Simulation summary

At the r2SCAN meta-GGA level, a pair made of a C-for-Al substitution and a La-for-Al substitution (C_Al–La_Al) in alpha-Al2O3 (charge +1, atom: C with 3 O at 1.29 to 1.30 Å and 1 La at 3.26 Å, part of the defect) shows a ground-state q_Bader(C) of 2.32 e.
According to r2SCAN on r2SCAN+rVV10 geometries, a C atom (in C5O5W; bonded to O and W; one of 3 alike) of the adsorbed product of the step W(CO)6 → W(CO)5* + CO* on clean Ru(0001) (coverage 0.99 per nm²) (remark: the product may have lower forms) has a ground-state partial charge on C from Bader analysis of 0.90 e, a Bader charge on core-ionised C, counting the hole's positive charge of 0.26 e, an increase in the adsorbate's Bader electron population with the core hole (an overestimate of the charge transfer) of 0.92 and a range of initial-state C 1s core-level shifts among like atoms (max − min) of 0.14 eV.
At the r2SCAN on r2SCAN+rVV10 geometries level, a C atom (bonded to 3 H and C) of intact adsorbed Si(nPr)(OMe)3 on bare Mo(110) (coverage 0.65 per nm²) (remark: at best metastable, as a reacted form is lower; a charge-transfer final state, so the main line may lie higher) shows a Bader charge on core-ionised C, counting the hole's positive charge of -1.17 e and an increase in the adsorbate's Bader electron population with the core hole (an overestimate of the charge transfer) of 0.72.
At the r2SCAN meta-GGA level, a pair made of a B-for-Si substitution and antisite C on the Si sublattice (B_Si–C_Si) in 4H-SiC (4H polytype, charge +1, on the Si site with 4 C at 1.88 to 1.89 Å) shows a net Bader charge of one carbon atom located 3.0 Å from the centre of the defect of -2.60 e, a net Bader charge of one carbon atom located 3.4 Å from the centre of the defect of -1.90 e, an average Bader charge of 2 Si atoms 3.8 Å from the defect center of 2.71 e, an average Bader charge of 2 Si atoms 4.1 Å from the defect center of 2.71 e and a net Bader charge of one silicon atom located 4.4 Å from the centre of the defect of 2.72 e.
According to r2SCAN on r2SCAN+rVV10 geometries, a C atom (bonded to H and 2 C) of intact adsorbed hexafluoroacetylacetone (enol) on ZnO(0001) (wurtzite, hydroxylated, 5.6 bridging OH/nm²) (coverage 0.92 per nm²) (remark: the slab has an unscreened polarization field; a bond of the surface opens) has a ground-state partial charge on C from Bader analysis of 0.09 e, a Bader charge on core-ionised C, counting the hole's positive charge of -1.20 e and an increase in the adsorbate's Bader electron population with the core hole (an overestimate of the charge transfer) of 0.24.
According to r2SCAN on r2SCAN+rVV10 geometries, a C atom (bonded to 3 H and C; one of 3 alike) of intact adsorbed tBuNH2 on clean Cu(111) (coverage 1.14 per nm²) has a ground-state partial charge on C from Bader analysis of 0.02 e and a range of initial-state C 1s core-level shifts among like atoms (max − min) of 0.21 eV.
According to r2SCAN on r2SCAN+rVV10 geometries, a C atom (in C5H16NSi, which has no bond to the surface; bonded to 3 H and Si; C-Si 1.86 Å) of reacted SiMe3(NMe2) (turned into C5H16NSi (with H from the slab, with no bond to the surface)) on α-quartz SiO2(10-10) (vicinal silanol density 7.6 nm⁻²) (coverage 0.76 per nm²) (remark: other products may be lower) has a ground-state partial charge on C from Bader analysis of -0.77 e, a Bader charge on core-ionised C, counting the hole's positive charge of -1.41 e and an increase in the adsorbate's Bader electron population with the core hole (an overestimate of the charge transfer) of 0.06.